Computed values

orthorhombic LaPbTlF₆ in Imm2, element: F, temperature: 800, vacancies: 0 by PET-MAD corrected by r2SCAN, by classical dynamics → log10 of F's tracer diffusion coefficient (or its upper limit) at 800 K in the perfect crystal, in dynamics under a potential corrected by DFT -5.01 cm²/s, log ionic conductivity of F (or its upper limit) at 800 K in the perfect crystal -0.04 log₁₀ of S/cm, activation energy of F's diffusion in the perfect crystal, in dynamics under a potential corrected by DFT 0.26 eV